revTPSS run on monoclinic magnesium germanium nitride (MgGeN2) (space group P21/c), ε_biax = -1% in the (010) plane finished: hole mass (harmonic mean over directions) = 0.838 m_e, energy relative to the unstrained cell = 2.775 meV/atom, mean in-plane stress, positive in tension = -1.697 GPa
PBEsol run on rhombohedral Ti2Zr2CN3 (space group R-3m), ε_biax = +1.5% in the (0001) plane finished: density of states within about 0.2 eV of the Fermi level = 0.337 states/eV per atom, energy relative to the unstrained cell = 7.099 meV/atom, mean in-plane stress, positive in tension = 7.104 GPa
PBEsol run on rutile-type tantalum dioxide, external pressure of 6 GPa finished: lattice constant a = 4.921 Å, lattice constant c = 2.829 Å, density = 10.32 g/cm³, mean distance to the nearest neighbour = 1.991 Å, shortest distance from Ta to another atom = 1.991 Å; vs experiment: TaO2 (tetragonal, P42/mnm) at ambient pressure: density = 10 g/cm³ (298 K); TaO2 (δ, tP6, P42/mnm) at ambient pressure: a = 4.71 Å
PBEsol run on L12 Pd3Y finished: bulk modulus = 147 GPa
PBEsol run on tetragonal Bi6GaIn5 (space group P-4m2), ε_biax = -0.75% in the (100) plane finished: volume = 28.3 Å³/atom
PBEsol run on monoclinic Ga3AlSb3As (space group Cm) finished: bulk modulus = 55 GPa
PET-OMat-S (machine-learned potential) run on hexagonal Co3Cu (space group P-6m2) finished: lowest optical phonon at the zone centre (negative if imaginary) = 87.93 cm⁻¹
PBE run on tetragonal AlGaP2 (space group P-4m2), +0.75% strain applied along the [100] axis (remark: without LO-TO splitting) finished: highest zone-center phonon frequency = 423 cm-1